Compound & Space group & Method & Calculated band-gap energy [eV] & experimental value \\
\hline
roquesite (CuInS$_2$) & - & HSE06 & 1.22 & band gap 1.53 eV (bulk) \\
KAgF$_2$ & I4$_1$/amd, No. 141 & DD-r²SCANH with spin-orbit coupling & 5.74 & - \\
Ag3TaSe4 & I-42m & HSE06 & 1.69 & - \\
KCuMnSe2 & I-4m2 & HSE06 & 2.56 & - \\
CdTi$_2$Cl$_6$ & C2, No. 5 & r²SCAN+U+rVV10 & 1.58 & - \\
Sr$_2$RhH$_5$ & Pmn2$_1$, No. 31 & HSE06 & 1.39 & - \\
KZn4As3 & P4/mmm & HSE06 & 0.77 & - \\
RbAg2NbS4 & Ama2 & HSE06 & 2.72 & - \\